Calculated properties

r²SCAN+rVV10 run on hydroxylated α-cristobalite SiO₂(101) (single silanols, 4.9 OH/nm²), surface O atom (bonded to Si, and to Hf of the adsorbate; 0.3 Å below the adsorbate-free surface's top heavy atom) beside the adsorbed product of the step O-Hf(OMe)3* + H2O → O-Hf(OH)(OMe)2* + MeOH (earlier: Hf(OMe)4 monomer binds at O-H and loses OMe as MeOH), surface coverage 0.61 nm⁻² (remark: the product may have lower forms) finished: d(O–Si) = 1.60 Å, surface–adsorbate O–Hf bond length = 1.95 Å